{"formula": "Ni5Zn3GaAs (nickel zinc gallium arsenide)", "sg": "P4mm", "xc": "r²SCAN+rVV10", "formation energy from the elements [eV per atom]": -0.20}
{"formula": "In16Ga15Si2P31", "sg": "Pm", "xc": "r²SCANh", "formation energy from the elements [eV per atom]": -0.42}
{"formula": "Ba2Ti3O8 (barium titanium oxide)", "sg": "Cmmm", "xc": "r2SCAN", "formation energy from the elements [eV per atom]": -3.34}
{"formula": "CaFe4O7 (calcium iron oxide)", "sg": "P-3", "xc": "r²SCAN+U", "formation energy from the elements [eV per atom]": -1.96}
{"formula": "TlAsF6", "sg": "R-3m", "xc": "r2SCAN", "formation energy from the elements [eV per atom]": -2.33}
{"formula": "Li2ScInO4 (lithium scandium indium oxide)", "sg": "I-4m2", "xc": "r2SCAN", "formation energy from the elements [eV per atom]": -2.58}
{"formula": "CsLa4Ni9ZnGe10", "sg": "Cc", "xc": "r2SCAN", "formation energy from the elements [eV per atom]": -0.58}
{"formula": "Sc2Hf3B2C4", "sg": "Cmcm", "xc": "r2SCAN", "formation energy from the elements [eV per atom]": -0.86}
{"formula": "ZnBeS2", "sg": "I-42d", "xc": "HSE06+D3", "formation energy from the elements [eV per atom]": -1.08}
{"formula": "LiAlC (lithium aluminum carbide)", "sg": "F-43m", "xc": "PBE0", "formation energy from the elements [eV per atom]": -0.18}
{"formula": "ScTaGe (scandium tantalum germanide)", "sg": "P4/nmm", "xc": "r2SCAN", "formation energy from the elements [eV per atom]": -0.67}
{"formula": "NiZn5As4 (nickel zinc arsenide)", "sg": "P-42m", "xc": "r2SCAN", "formation energy from the elements [eV per atom]": -0.12}
{"formula": "CaGa4Ge2", "sg": "C2", "case": "no spin", "xc": "r2SCAN", "formation energy from the elements [eV per atom]": -0.22}
{"formula": "Mg3ZnSc8Se16 (magnesium zinc scandium selenide)", "sg": "P-4m2", "xc": "r²SCAN+rVV10", "formation energy from the elements [eV per atom]": -1.78}
{"formula": "Al3VO6 (aluminum vanadium oxide)", "sg": "C2/c", "xc": "r²SCAN+U", "formation energy from the elements [eV per atom]": -3.15}
{"formula": "Au2In2SeF6", "sg": "Fd-3m", "xc": "r2SCAN", "formation energy from the elements [eV per atom]": -1.98}
{"formula": "Ga7P7H3Cl3", "sg": "Cm", "xc": "r²SCAN+rVV10", "formation energy from the elements [eV per atom]": -0.60}
{"formula": "CdBeS2 (cadmium beryllium sulfide)", "sg": "P41212", "xc": "r²SCAN+rVV10", "formation energy from the elements [eV per atom]": -0.93}
{"formula": "α-NiMoO4", "sg": "C2/m", "xc": "r²SCAN+U", "formation energy from the elements [eV per atom]": -1.74, "experiment": "formation enthalpy = -251.3 kcal/mol (298 K)"}
{"formula": "alpha-V2O5", "sg": "Pmmn", "xc": "r²SCAN+D4", "formation energy from the elements [eV per atom]": -2.50, "experiment": "formation enthalpy = -1551 kJ/mol (orthorhombic, 298 K)"}
{"formula": "KSbS2", "sg": "P21/c", "xc": "PBEsol", "formation energy from the elements [eV per atom]": -0.71}
{"formula": "Ta4MoCN4", "sg": "C2", "xc": "r2SCAN", "formation energy from the elements [eV per atom]": -1.08}
{"formula": "BaMn3Co8Ge3As2", "sg": "P4/nmm", "xc": "r2SCAN", "formation energy from the elements [eV per atom]": -0.37}
{"formula": "PrNiGe2 (praseodymium nickel germanide)", "sg": "Cmcm", "xc": "r2SCAN", "formation energy from the elements [eV per atom]": -0.78}